With HISS, we obtain for the (As_Si–B_C) defect complex in 4H-SiC (on the quasi-cubic site of C and the quasi-cubic site of Si, net spin 1 μB at charge +1 and 0 μB at charge 0) (remark: such values missed their lab check) a photoluminescence linewidth at 0 K for recombination of a conduction-band electron with the defect in charge state +1 of 0.47 eV.

With HSE06, we obtain for Mg on C's site next to a vacancy of C in C (Fd-3m) (net spin 3 μB at charge -1 and 2 μB at charge -2) (remark: the spin is unsure; such values missed their lab check) a photoluminescence linewidth at 0 K for recombination of a conduction-band electron with the defect in charge state -1 of 0.21 eV and a spectral width of the emission at T = 0 K (h⁺ capture, initial q = -2) of 0.21 eV.

Calculations on the (Si_Hf–v_O) defect complex in m-HfO2 (O site with 3 Hf ligands, mean bond length 2.08 Å, net spin moment 1 μB when the charge is -1 and 0 μB when it is -2) with DD-r²SCAN (remark: the host also self-traps holes; such values missed their lab check) yield a spectral width of the emission at T = 0 K (h⁺ capture, initial q = -2) of 0.47 eV.

Calculations on the point defect C_O in hexagonal La2O3 (P-3m1, no. 164) (spin-polarized, total moment 2 μB at charge state 0 and 1 μB at charge state -1) with DD-r²SCAN (remark: such values missed their lab check) yield a photoluminescence linewidth at 0 K for recombination of a conduction-band electron with the defect in charge state 0 of 0.42 eV.

Calculations on the point defect Ti_Ge in alpha-quartz GeO2 (spin-polarized, total moment 1 μB at charge state +1 and 0 μB at charge state 0) with HISS (remark: the same atoms are lower as another defect; such values missed their lab check) yield a photoluminescence linewidth at 0 K for recombination of a conduction-band electron with the defect in charge state +1 of 0.65 eV.

With DD-r²SCAN, we obtain for Ge on Si's site next to a vacancy of O in α-quartz SiO2 (P3221) (net spin 1 μB at charge +1 and 0 μB at charge 0, in a metastable form at charge 0) (remark: one charge is never the lowest (negative U); such values missed their lab check) a photoluminescence linewidth at 0 K for recombination of a conduction-band electron with the defect in charge state +1 of 0.68 eV and a spectral width of the emission at T = 0 K (h⁺ capture, initial q = 0) of 0.65 eV.

Calculations on the point defect C_O in sapphire (Al2O3) (N↑ − N↓ equivalent to 1 μB at q = -1 and 0 μB at q = -2, higher-lying local minimum at q = -1) with DD-r²SCAN (remark: such values missed their lab check) yield a photoluminescence linewidth at 0 K for recombination of a conduction-band electron with the defect in charge state -1 of 0.77 eV and a spectral width of the emission at T = 0 K (h⁺ capture, initial q = -2) of 0.76 eV.